Computed values

1. ScNb₂VB₄ [P1], P1 ordered phase, 50% dissimilar pairs: vdW-DF-cx (remark: doubtful: it includes the strain energy of another functional's geometry) ΔE relative to the Amm2 configuration -17.77 meV per atom
2. Ca₂AuN [Fm-3m]: GGA-PBEsol (remark: doubtful: the gap is so narrow that the bands may be inverted) me* 0.15 m_e